1. double perovskite Ba2MgWO6 in Fm-3m: r²SCAN exothermicity of the CO$_2$ uptake reaction 1.47 eV per molecule, CO$_2$ mass uptake (step 1) 7.6 %